{"compound": "zinc-blende-type AlN alloyed with Ca and Ti at cation fractions of 4.17% and 4.17%, respectively", "system": "stress-free, Al44Ca2Ti2N48 SQS supercell, one configuration", "method": "r2SCAN+rVV10", "remark": "not checked against measurements", "lattice parameter a [Å]": 4.410}
{"compound": "Pca2₁ Hf0.5Zr0.5O2", "system": "(011) film, equibiaxial strain -3%, one SQS realization, cell contents Hf16Zr16O64", "method": "PBEsol", "remark": "not checked against measurements", "lattice parameter a [Å]": 5.085, "lattice parameter b [Å]": 5.050, "lattice constant c [Å]": 5.050}
{"compound": "layered hexagonal (held flat) GaN", "system": "clamped to the wurtzite phase's (0001) plane at 0% biaxial strain", "method": "LDA", "remark": "not checked against measurements", "lattice parameter a [Å]": 3.153, "lattice constant c [Å]": 5.009}
{"compound": "delta-gallium", "method": "r2SCAN", "unit-cell parameter a referred to hexagonal axes [Å]": 9.027, "lattice parameter c (hexagonal setting) [Å]": 16.955}